{"formula": "Si₃N₄", "case": "knocked-on silicon atom, β-Si3N4 structure, bonded to 4 N, 182-atom cell at 0 K, kicked along [-0.54 0.06 0.49 -1], 34° from pointing at a bonded neighbour, on a line that passes 0.3 Å from the Si atom 3.0 Å ahead", "xc": "r²SCAN molecular dynamics", "remark": "not checked against measurements", "TDE for any surviving defect [eV]": 93.0}
{"formula": "Sb₂Te₃", "case": "knocked-on tellurium atom, tetradymite structure, bonded to 3 Sb, 140-atom cell at 0 K, at r2SCAN+rVV10's lattice, kicked about 3° off [000-1], 121° from pointing at a bonded neighbour, on a line that passes 2.2 Å from the Sb atom 4.8 Å ahead", "xc": "r²SCAN molecular dynamics", "remark": "not checked against measurements", "TDE for any surviving defect [eV]": 10.4}